Simulation summary

formula, space group, method, formation energy from the elements [eV/atom]
WCr4Al, F-43m, r2SCAN, 0.14
ordered Zr1.5Ti0.5Ga, Cmmm, r2SCAN, -0.45
Li2PbBiCl8, P2/m, r2SCAN+rVV10, -1.43
Th3NpN6, R-3, r2SCAN, -1.75
K3CaPu2O6, C2/m, r2SCAN, -2.74
Sr3PtGe3, C2/m, r2SCAN, -0.78
Ba3Zn4Al4, I-43m, r2SCAN, -0.23
Ba2Sr3LaTe6, C2/m, r2SCAN+rVV10, -2.00